Simulation summary

MgLaRhSi$_2$ [I$\bar{4}$m2, no. 119] was studied in r2SCAN+SOC (remark: doubtful: it includes the strain energy of another functional's geometry), where its enthalpy of formation equals -0.78 eV per atom. KInS [Cmcm, no. 63] was studied in TM (remark: doubtful: it includes the strain energy of another functional's geometry), where its enthalpy of formation equals -0.80 eV per atom. Ti$_4$Mn$_4$Co$_4$SnGe$_3$ [P$\bar{4}$3m, no. 215] was studied in HSE06 hybrid DFT, where its enthalpy of formation equals -0.02 eV per atom. Y4InGa3Al8 [I4/mmm] was studied in HSE06 hybrid DFT, where its enthalpy of formation equals -0.49 eV per atom. Within DFT-LDA, CaGa$_2$SnO$_6$ [R$\bar{3}$, no. 148] is found to have an enthalpy of formation of -2.28 eV per atom. Ti$_4$AgAu$_5$ [Cmmm, no. 65] was studied in GGA-PBEsol, where its enthalpy of formation equals -0.35 eV per atom. Within HSE06 hybrid DFT, LiCu$_2$AgO$_4$ [Pmm2, no. 25] (remark: doubtful: it includes the strain energy of another functional's geometry) is found to have an enthalpy of formation of -0.50 eV per atom. Hf3Ta2S2Se8 [Cm] was studied in SG4 (remark: doubtful: it includes the strain energy of another functional's geometry), where its enthalpy of formation equals -1.14 eV per atom.